{"formula": "rhombohedral Sc4Zn3Al intermetallic", "sg": "R-3m, #166", "xc": "DFT-PBEsol", "bulk modulus [GPa]": 83}
{"formula": "LaAgPb intermetallic", "case": "(11-20) slab, ~7 Å thick, outermost Ag replaced by Mg", "xc": "DFT-HSE06", "calculated band gap [eV]": 0.00}